When a neutral vacant oxygen site (VO) (site 2 of 2) in rhombohedral Mg2PtGaO6 (R3) (40-site supercell) is calculated with r2SCAN meta-GGA, the average outward displacement of the defect's nearest neighbors is 0.148 angstrom and the maximum atomic displacement in the host lattice is 0.208 angstrom. When a neutral aluminum-on-phosphorus antisite (AlP) (next to 4 Al) in orthorhombic In2Al3P2As3 (Imm2) (30-site supercell) is calculated with r2SCAN meta-GGA, the average outward displacement of the defect's nearest neighbors is 0.137 angstrom and the maximum atomic displacement in the host lattice is 0.199 angstrom. When a neutral vacant titanium site (Va_Ti) in tetragonal TiV2Ir (P4_2/mmc) (32-site supercell) is calculated with r2SCAN meta-GGA, the average outward displacement of the defect's nearest neighbors is -0.040 angstrom and the maximum atomic displacement in the host lattice is 0.353 angstrom. When a neutral vacant molybdenum site (VMo) in orthorhombic WTiMo2Se8 (Imm2) (24-site supercell) is calculated with r2SCAN+rVV10, the average outward displacement of the defect's nearest neighbors is 0.049 angstrom and the maximum atomic displacement in the host lattice is 0.490 angstrom. We ran HSE06 hybrid DFT on a neutral vacant oxygen site (VO) (site 4 of 6) in monoclinic SnTaNbO6 (Cm) (27-site supercell) and found that its average outward displacement of the defect's nearest neighbors is 0.374 angstrom and its maximum atomic displacement in the host lattice is 0.622 angstrom. We ran r2SCAN meta-GGA on a neutral vacant boron site (VB) in tetragonal Y3Fe2B2N3 (I4/mmm) (50-site supercell) and found that its average outward displacement of the defect's nearest neighbors is -0.081 angstrom and its maximum atomic displacement in the host lattice is 0.081 angstrom. We ran r2SCAN meta-GGA on a neutral copper-on-lanthanum antisite (CuLa) (12-fold site) in orthorhombic La3PdCu3 (Imm2) (35-site supercell) and found that its average outward displacement of the defect's nearest neighbors is -0.040 angstrom and its maximum atomic displacement in the host lattice is 0.195 angstrom. When a neutral vacant chromium site (VCr) (next to 4 C and 2 N) in triclinic CrTiCN (P-1) (32-site supercell) is calculated with DFT (PBEsol), the average outward displacement of the defect's nearest neighbors is 0.027 angstrom and the maximum atomic displacement in the host lattice is 0.101 angstrom. We ran r2SCAN meta-GGA on a neutral In vacancy in Ag9ZnIn2 (P4/mmm) (24-atom cell) and found that its average outward displacement of the defect's nearest neighbors is -0.045 angstrom and its maximum atomic displacement in the host lattice is 0.073 angstrom. We ran r2SCAN meta-GGA on a neutral vacant titanium site (VTi) in cubic TiAl7 (Fm-3m) (32-site supercell) and found that its average outward displacement of the defect's nearest neighbors is -0.028 angstrom and its maximum atomic displacement in the host lattice is 0.028 angstrom. When a neutral vacant hafnium site (VHf) (site 2 of 2) in tetragonal Hf2TiNbN4 (I-4m2) (32-site supercell) is calculated with r2SCAN meta-GGA, the average outward displacement of the defect's nearest neighbors is 0.030 angstrom and the maximum atomic displacement in the host lattice is 0.149 angstrom. We ran DFT (PBEsol) on a neutral chromium-on-manganese antisite (CrMn) in rhombohedral Mn2Cr3GaS8 (R-3m) (28-site supercell) and found that its average outward displacement of the defect's nearest neighbors is -0.011 angstrom and its maximum atomic displacement in the host lattice is 0.013 angstrom.